* RuTi [Pm-3m], diffusion of interstitial N, under 1 bar each of NH3 and H2, as if the solution stayed dilute and no compound formed: r2SCAN + harmonic transition-state theory (remark: not checked against measurements) log10 P (permeability in atoms/m/s, T = 100 °C) -9.7
* ZrB2 [P6/mmm], diffusion of interstitial Cl, in the fastest direction, along [001], under 1 bar of Cl2, as if the solution stayed dilute and no compound formed: r2SCAN + harmonic transition-state theory (remark: not checked against measurements) log10 P (permeability in atoms/m/s, T = 100 °C) -147.2, log10 P (permeability in atoms/m/s, T = 400 °C) -73.8, log10 P (permeability in atoms/m/s, T = 800 °C) -39.7